Computed values

Bi₅Fe₂O₁₂ in C2/m was studied in DFT-r2SCAN, where its Fe spin moment magnitude (with SOC) equals 3.41 Bohr magnetons.
Br₆TlU in Cc was studied in r2SCAN+rVV10, where its U spin moment magnitude (with SOC) equals 1.09 Bohr magnetons.